DFT results

Crystal & Symmetry & Method & Result \\
\hline
NbNi9Sn2 & P4/mmm & r²SCAN & reflectance (λ = 450 nm) 56 %; reflectance (λ = 550 nm) 59 %; reflectance (λ = 633 nm) 63 %; reflectance (λ = 650 nm) 64 % \\
CoCaF$_5$ & C2/m, No. 12 & r²SCAN+U & rigidity modulus 29.4 GPa; Young modulus 72.9 GPa; Poisson's ratio 0.24; mass per unit volume 3.17 g/cm³; modulus of hydrostatic compression 37.8 GPa; universal anisotropy 7.2 \\
SnRuFeTi & F-43m, No. 216 & r²SCAN & bulk modulus 177 GPa \\
GaMgY$_3$ & Cmcm, No. 63 & r²SCAN & worst-axis ρ$_{0λ}$ 64.6 ×10⁻¹⁶ Ω m² \\
MgTa4Ru5 & P4/mmm & r²SCAN & bulk modulus 211 GPa \\
Mg$_{11}$Sr & I4$_1$/amd, No. 141 & r²SCAN & bare intraband plasma frequency ħω_p 3.43 eV; smallest eigenvalue of the unscreened plasma frequency tensor 3.22 eV; first (lowest) plasmon energy 10.23 eV; plasmonic quality factor −ε$_1$/ε$_2$ at 633 nm 1.8; solar absorptance of an opaque sample 17 %; visible light transmission (VLT) through a 10 nm film 24 % \\
BiIn$_5$Mg$_2$ & Pbam, No. 55 & r²SCAN & Im ε$_{inter}$ at ħω = 0.5 eV 231; Im ε$_{inter}$ at ħω = 0.75 eV 115; Im ε$_{inter}$ at ħω = 1 eV 73; Im ε$_{inter}$ at ħω = 1.25 eV 46; Im ε$_{inter}$ at ħω = 1.5 eV 32; Im ε$_{inter}$ at ħω = 2 eV 20 \\
Ga$_3$Co$_2$ & P-3m1, No. 164 & r²SCAN & avg. spin mag. moment per Co (own + induced) 0.66 μ_B \\
Rb3LaV2O8 & P21/m & r²SCAN & hole effective mass along the b axis 10 m₀; hole eff. mass (5° from a) 11 m₀; effective hole mass along a direction tilted 5° from the normal to the a–b plane 32 m₀ \\
SrLaAl & P63/mmc & r²SCAN & Re ε$_r$ at 633 nm wavelength -4.6; imaginary part of the dielectric function at 633 nm 19 \\
C$_{11}$H$_6$ClN$_4$O$_3$Re & P-1, No. 2 & r²SCAN+rVV10 shifted to the HSE06 gap & refractive index at 589 nm in a direction 23° from the b axis 1.86; principal refractive index at 589 nm (31° from a) 2.49; n at 589 nm along the indicatrix axis 11° from the crystallographic c axis 2.56 \\
Rb$_5$Se$_3$ & I4/m, No. 87 & r²SCAN & E$_g$ (r2SCAN, no SOC) 1.03 eV \\